Computed values

Within DFT-r2SCAN, a (001) thin film of AgYS2 (≈12-Å-thick layer with the outermost S substituted by Se, indices in the ordered crystal's lattice basis) is found to have an electron affinity (EA) of 3.67 eV. Within DFT-PBEsol, Co substituting for Si (site 1 of 3) in Ta5Si3 (Fmmm) (1 in 12) (remark: doubtful) is found to have a substitution energy of 1.64 eV. Within DFT (LDA), NbRhSb (F-43m) is found to have a net magnetic moment μ of 0.00 μB per atom. Within MACE-MPA-0 (machine-learned potential), a neutral Sr monovacancy (V_Sr) (site 1 of 3) in Gd4Sr3O9 (R3) (32-atom cell, chemical potentials of the pure elements) is found to have a formation energy E_f of 6.43 eV. The (110) face of CoFeTi2Sb2 (I-42d) (d_slab = 8.3 Å) was studied in WC (remark: doubtful: it includes the strain energy of another functional's geometry), where its E_surf equals 1.88 J/m^2. A neutral Mo monovacancy (V_Mo) in Al4Ni2MoTi (Pmm2) (32-site supercell) was studied in PBEsol+DMFT, where its long-time d-shell moment in the paramagnet (maximum over sites) equals 0.275 Bohr magnetons and its max. instantaneous d moment equals 1.762 Bohr magnetons. Within HSEsol, a (001) thin film of Hf2O (ca. 8 Å thick, outermost hafnium exchanged for zirconium) is found to have a computed VBM–CBM gap of 0.00 eV. SrSbAsO6 (P312) was studied in DFT-PBEsol, where its volume per atom equals 13.5 A^3/atom.